Simulation summary

| crystal | space group | system | functional | remark | result |
|---|---|---|---|---|---|
| Ga2STe2 | Imm2 | - | DFT-HSE06 | - | calculated Eg^dir 2.425 eV; harmonic mean of the directional hole effective masses 0.394 m_0 |
| SnPtS4 | P3m1 | - | rev-vdW-DF2 | - | calculated Eg^dir 1.397 eV |
| brownmillerite Sr2In2O5 | Ima2 | - | mBJ | - | calculated Eg^dir 2.753 eV |
| I2Br | C2 | uniaxial strain ∥ [100]: -1% | HSE06+D3 | doubtful: it relaxed to a cell whose proportions differ from the given one's by over 8% | calculated Eg^dir 2.550 eV; harmonic mean of the directional hole effective masses 1.506 m_0; strain-induced change in total energy 0.145 meV per atom; uniaxial stress σ (positive in tension) -0.043 GPa |